Calculated properties

According to DFT-HSE06, Rb2NaZnF6 (I4/mmm, #139) (using the K2NaZnF6 cell parameters) has a near-Fermi-level density of states (DOS, window half-width ≈ 0.2 eV) of 0.609 states/eV per atom.
According to MEAM (force field), MoPd8 (I4/mmm, #139) ((001) in-plane biaxial strain of +1.5%) has an E(ε) − E(0) of 2.916 meV/atom and a half-trace of the in-plane stress tensor (compression negative) of 2.036 GPa.
At the DFT-HSE06 level, Mo2IrCu2Pt3 (Pmm2, #25) shows a near-Fermi-level density of states (DOS, window half-width ≈ 0.2 eV) of 0.637 states/eV per atom.
According to DFT-PBEsol, KYbBr3 (Pm-3m, #221) (+1.5% biaxial (111) strain at constant perpendicular cell length) has an average electron effective mass of 0.36 mₑ.
According to DFT (LDA), TiNb2Mn3 (P4/mmm, #123) (uniaxial strain ε = +3.6% along [001]) has a magnetic moment per atom of 0.00 Bohr magnetons per atom.
At the v2-sregTM level, VHfTaSe6 (R3) shows a magnetic moment per atom of 0.22 Bohr magnetons per atom.
According to DFT-r2SCAN, Hf4MnFe3 (P4/mmm, #123) (P = 4 GPa) has a magnetic moment per atom of 0.04 Bohr magnetons per atom.
According to DFT-r2SCAN, Fe2Rh3Pt2Ni (Pmm2) has an average volume per atom of 13.6 Å³/atom.
At the DFT (LDA) level, Ti2NiAl3 (R-3m, #166) (remark: doubtful: it includes the strain energy of another functional's geometry) shows a formation energy of -0.48 eV/atom.
According to DFT-PBEsol, YSc2In2N5 (C2/m, #12) has a formation energy of -1.13 eV/atom.
At the MN15-L level, VNbTiRu3 (P4mm, #99) shows a near-Fermi-level density of states (DOS, window half-width ≈ 0.2 eV) of 0.821 states/eV per atom.
At the DFT-r2SCAN level, Ba2GaO4 (I4/mmm, #139) shows a density of 6.340 g cm⁻³, an average nearest-neighbor distance of 2.210 angstrom, an a-axis lattice constant of 4.026 angstrom, a c lattice constant of 13.20 angstrom and an average Ga-site bond length (6 nearest neighbors) of 2.008 angstrom.
At the vdW-DF3-opt1 level, TiMoReSe6 (Cm) (-2.4% biaxial strain in the (010) plane) shows a near-Fermi-level density of states (DOS, window half-width ≈ 0.2 eV) of 0.255 states/eV per atom.
At the rev-vdW-DF2 level, ZrSn2Te6 (P-3m1, #164) shows a G_VRH of 11.04 GPa, an isotropic Young's modulus in the Voigt–Reuss–Hill (VRH) scheme of 28.75 GPa, a C11 of 58.71 GPa, a C12 of 20.81 GPa, a C13 of 16.16 GPa and a C33 of 22.43 GPa.
According to r2SCAN+rVV10, Sn3In6Te11Se (Cm) has a density of 6.419 g cm⁻³, an average nearest-neighbor distance of 2.932 angstrom, an a-axis lattice constant of 7.415 angstrom, a b lattice parameter of 12.85 angstrom, a c lattice constant of 13.95 angstrom and a ∠(a, c) of the conventional cell of 100.2 degrees.
At the DFT-r2SCAN level, ZrTiO4 (P2/c, #13) ((010) in-plane biaxial strain of -3%) shows an average volume per atom of 10.4 Å³/atom.
According to PBEsol0, C5H3I2N (Fmm2, #42) has a theoretical minimum direct energy gap of 5.204 eV.
At the BEEF-vdW level, RuO4 (C2/c, #15) (+2% biaxial (001) strain at constant perpendicular cell length) shows an E(ε) − E(0) of 0.390 meV/atom and a half-trace of the in-plane stress tensor (compression negative) of 0.414 GPa.
According to DFT (LDA), Mg2ZnBN3 (I4/mmm, #139) has a theoretical E_gap of 0.00 eV.
According to DFT-PBEsol, Ni4Ru5Cu (P4/mmm, #123) (remark: without LO-TO splitting) has a highest-frequency Γ mode without LO–TO splitting of 259 cm^-1.
According to DFT-PBEsol, Pb4SSeTe2 (Imma, #74) (+3% shear deformation between [010] and [001]) (remark: doubtful: the gap is so narrow that the bands may be inverted) has an average electron effective mass of 0.11 mₑ.
At the DFT-PBEsol level, Li6PSe5Cl (F-43m, #216) (remark: without LO-TO splitting) shows a highest-frequency Γ mode without LO–TO splitting of 500 cm^-1.
According to r2SCAN+rVV10, MnS5F (C2, #5) has a magnetic moment per atom of 0.52 Bohr magnetons per atom.
At the HISS level, CoNi4Au3 (Cmmm, #65) (remark: doubtful: the cell isn't fully relaxed) shows a near-Fermi-level density of states (DOS, window half-width ≈ 0.2 eV) of 0.279 states/eV per atom, an electron spin polarization in an energy window around EF of -4.65 % and a maximum local spin moment of 1.980 μ_B.
At the rVV10 level, C11H20N2S3 (P1, #1) (remark: doubtful) shows an average electron effective mass of 4.80 mₑ.
According to DFT-PBEsol, Ag2SnSiTe4 (P1, #1) (+4.5% axial strain along [010] at fixed cross-section) (remark: doubtful: the gap is so narrow that the bands may be inverted) has a directional harmonic mean hole mass ⟨1/mh*⟩⁻¹ of 0.284 mₑ.
At the PET-OMat-S (machine-learned potential) level, EuAg (Pnma, #62) shows a bulk elastic modulus of 35 GPa.
According to DFT-PBEsol, TiNbCd8 (P4/m, #83) (remark: doubtful) has a near-Fermi-level density of states (DOS, window half-width ≈ 0.2 eV) of 1.001 states/eV per atom, an electron spin polarization in an energy window around EF of 39.10 % and a maximum local spin moment of 1.217 μ_B.
At the r2SCAN+rVV10 level, Ga2Mg5Bi (I4/mmm, #139) (+1.6% biaxial (001) strain at constant perpendicular cell length) shows a near-Fermi-level density of states (DOS, window half-width ≈ 0.2 eV) of 0.381 states/eV per atom.
According to DFT-r2SCAN, SiGe4 (R-3m, #166) (P = 1.5 GPa) has an average volume per atom of 21.8 Å³/atom.
At the OFR2 level, Co2PtTiSi2 (P-4m2, #115) shows a near-Fermi-level density of states (DOS, window half-width ≈ 0.2 eV) of 1.023 states/eV per atom.
According to DFT-HSE06, BiCrCl6 (C2, #5) (moments aligned in the same direction) has a maximum local spin moment of 2.783 μ_B.